DFT results

With LDA on r2SCAN+rVV10 geometries, we obtain for a free-standing (111) slab of nonpolar orthorhombic (Pbcn) HfO2 with 2 cation layers (indexed on a 4.9 × 5.7 × 5.2 Å cell, bare) (remark: not checked against measurements) an E_surf (mean of both faces) of 1.55 J/m2, a relative energy with the bulk monoclinic (P21/c) phase set to zero of 1348.4 meV per cation, an E(parent bulk) − E(monoclinic P21/c bulk) of 184.9 meV per cation and a magnitude of the vacuum-level step across the film of 0.00 eV.
With r2SCAN on r2SCAN+rVV10 geometries, we obtain for a self-supporting (001)-cut sheet of tetragonal anatase (I41/amd) TiO2 made up of 6 layers of cations (2×2 cell, with 1 × (O replaced by 2 Cl) on each face per 57 Å² cell) (remark: not checked against measurements) an E_surf (mean of both faces, relative to the crystal and free HCl and H2O at 0 K) of 0.70 J/m2, a substitution energy per O replaced with 2 Cl, relative to the clean slab, with HCl as reactant and H2O as by-product (negative if exothermic) of -1.702 eV and a magnitude of the vacuum-level step across the film of 0.00 eV.
Calculations on a free-standing (010) slab of monoclinic (P21/c) ZrO2 with 6 cation layers (with 4 H2O taken up on each face per 27 Å² cell) with r2SCAN on r2SCAN+rVV10 geometries (remark: the same calculation in r2SCAN+rVV10 missed its lab check) yield an E_surf (mean of both faces, relative to the crystal and free H2O at 0 K) of -0.98 J/m2 and a total-energy change on adsorption per H2O added to the pristine slab (negative if stabilizing) of -0.991 eV.
Calculations on a free-standing (011) slab of monoclinic (P21/c) Hf0.5Zr0.5O2 with 6 cation layers (Hf and Zr in alternate planes, bare) with r2SCAN on r2SCAN+rVV10 geometries (remark: not checked against measurements) yield an E_surf (mean of both faces) of 1.66 J/m2, a relative energy with the bulk monoclinic (P21/c) phase set to zero of 649.6 meV per cation and a magnitude of the vacuum-level step across the film of 0.00 eV.
With RPBE//rev-vdW-DF2, we obtain for a (3 0 1) slab of CoSi (cobalt monosilicide) [P213, #198] (outer planes as cut: Co/Co/Co/Co at depths of 0.0/0.2/0.3/0.5 Å) (remark: not checked against measurements) an E_surf (at mid-range chemical potentials) of 2.44 J/m2.
Calculations on the (2 1 -3) surface plane of MoSi2 (moly disilicide) (C11b structure, unreconstructed, vicinal to (110)) with RPBE on rescaled PBEsol geometries (remark: not checked against measurements) yield an E_surf of 2.21 J/m2.
With optB88-vdW//rev-vdW-DF2, we obtain for the (210) surface of Al3Sc [Pm-3m] (outer planes as cut: AlSc/Al2/AlSc/Al2 at depths of 0.0/0.9/1.8/2.7 Å) (remark: not checked against measurements) an E_surf (at mid-range chemical potentials) of 1.68 J/m2.
With one-shot HSE06 on r2SCAN+rVV10 orbitals and geometries, we obtain for a freestanding corundum-type Al2O3 (α phase, R-3c) nanosheet with (11-20) faces and a thickness of 6 cation layers (indexed on a 4.8 × 4.8 × 13.0 Å cell, in-plane lattice relaxed, with areas as cut, bare) (remark: not checked against measurements) an E_surf (mean of both faces) of 2.10 J/m2 and an energy relative to the bulk α (corundum, R-3c) phase of 389.0 meV per cation.